## HgAg₂SiS₄ (I4̄2m)
HISS+SOC results
electron effective mass m*: 0.23 mₑ

## Zn₅HgS₄Te₂ (Cm)
DFT-r2SCAN results
electron effective mass m*: 0.15 mₑ

## ordered Y₂NBr₂.₅Cl₀.₅ (Cm)
DFT-HSE06 results
electron effective mass m*: 1.50 mₑ

## ordered Mg₀.₂Cd₀.₈O (I4̄)
r2SCAN+D4 results
electron effective mass m*: 0.15 mₑ

## Mg2Cd2BeTe5 (R3m)
DFT-PBEsol results
electron effective mass m*: 0.12 mₑ

## rubidium mercury gold sulfide (RbHgAuS₂) (Cmme)
r2SCAN+SOC results
electron effective mass m*: 0.47 mₑ

## ordered BeMgSe₁.₅Te₀.₅ (R3m)
N12 results
electron effective mass m*: 0.21 mₑ

## sodium scandium ruthenium hydride (NaScRuH₆) (F4̄3m)
DFT-r2SCAN results
electron effective mass m*: 0.84 mₑ

## Fr2Ag3Cl5 (C2/m)
DFT-r2SCAN results
electron effective mass m*: 0.40 mₑ

## Ag₄C₂S₃O₃ (Pm)
BEEF-vdW results
remark: doubtful: it relaxed to a cell whose proportions differ from the given one's by over 8%
electron effective mass m*: 0.71 mₑ

## gold copper aluminum telluride (AuCuAl₂Te₄) (I4̄2m)
HISS results
electron effective mass m*: 0.15 mₑ

## SrCdSn2O6 (R3)
PBEsol+D3(BJ) results
electron effective mass m*: 0.24 mₑ

## Ba2OPo (P4/nmm)
AM05 results
electron effective mass m*: 0.35 mₑ

## InGa2Al3P6 (P-4m2)
EV93 results
remark: doubtful
electron effective mass m*: 0.50 mₑ

## ordered Ba₀.₈₇₅Sr₀.₁₂₅Si₂ (Pm)
DFT-r2SCAN results
electron effective mass m*: 0.43 mₑ

## bismuth lead tin oxide (Bi₂PbSnO₆) (R3̄)
TM results
electron effective mass m*: 0.69 mₑ